1. isolated Cu adatom on Cu(111) with 0.25 ML S: transition-state theory on RPBE with r2SCAN+rVV10's prefactor (remark: not checked against measurements; the added element's arrangement is assumed) rate per path of hopping in the easiest direction (25 °C) 3500 s⁻¹, rate per path of hopping in the easiest direction (100 °C) 260000 s⁻¹, rate per path of hopping in the easiest direction (250 °C) 3.6e+07 s⁻¹, rate per path of hopping in the easiest direction (400 °C) 5.5e+08 s⁻¹
2. Cu monomer on a monolayer of Re strained pseudomorphically to Ru(0001): transition-state theory on r2SCAN+rVV10 (remark: not checked against measurements; the added element's arrangement is assumed) rate per path of hopping in the easiest direction (25 °C) 9.4e+09 s⁻¹, rate per path of hopping in the easiest direction (100 °C) 2.8e+10 s⁻¹, rate per path of hopping in the easiest direction (250 °C) 9.4e+10 s⁻¹